Simulation summary

## Pt4 Sc3 Zn1 (P4/mmm, tetragonal)
DFT-r2SCAN results
magnetic moment: 0.00 μB/atom